Computed values

| formula | system | method | remark | result |
|---|---|---|---|---|
| polar orthorhombic (Pca21) HfO2 with Al on 12.5% of the cation sites, Ce on 6.25% of the cation sites and compensating vacancies on 3.12% of the O sites | stress-free, one quasi-random Hf26Al4Ce2O62 cell, lowest unconstrained path found for polarization reversal in 32 formula units | r²SCAN+rVV10 | - | volume per cation site (at the transition state) 33.30 Å³; calculated band gap (at the transition state) 2.04 eV |
| wurtzite Zn0.67Mg0.33O with Be on 16.7% of the cation sites | stress-free, one quasi-random Zn24Mg16Be8O48 cell, lowest unconstrained path found for polarization reversal in 48 formula units | r²SCAN+rVV10 | - | volume per cation site (at the transition state) 21.86 Å³; c/a ratio (at the transition state) 1.586; calculated band gap (at the transition state) 2.55 eV |
| vacancy-compensated Al-doped Pca2₁ ZrO2, Al on 6.25% of cation sites and vacancies on 1.56% of O sites | (001) film at 0% biaxial strain, one quasi-random Zr30Al2O63 cell, uniform polarization reversal with oxygen crossing the cation planes, through Pbcm | r²SCAN+rVV10 | - | volume per cation site (at the transition state) 32.92 Å³; calculated band gap (at the transition state) 3.75 eV |
| Hf0.5Zr0.5O2 with the monoclinic P21/c structure and 6.25% cationic substitution by Ge | clamped to the polar phase's (111) plane at -2% biaxial strain, in its own lowest orientation, one quasi-random Hf15Zr15Ge2O64 cell | r²SCAN+rVV10 | the monoclinic phase is strongly distorted | volume per cation site 34.28 Å³; mean in-plane stress (positive if tensile) -2.1 GPa |